Computed values

Crystal & Case & Theory & Remark & ΔEB(O 1s, initial state) with respect to the pristine-film O average [eV] & Initial-state oxygen 1s core-electron binding energy minus that of the same atom without the defect [eV] \\
\hline
non-crystalline InGaZnO4 & O atom (neighbours Ga at 1.96 Å (which has 4 O), Ga at 2.00 Å (4 O), Ga at 2.02 Å (5 O), In at 2.17 Å (5 O); 2.41 Å from the defect) at an O vacancy (charge +2; the missing O was bonded to 1 In, 2 Ga and 1 Zn; nearest metals In at 2.3 Å, Zn at 2.3 Å, Ga at 2.4 Å, Ga at 2.7 Å and Ga at 2.9 Å) & r²SCAN & not checked against measurements; a learned potential made the glass; includes a lasting rearrangement of the glass; without the cell's charged background, about 0.2 eV higher per unit of positive charge; with the core hole its sign may differ & 1.10 & 0.76 \\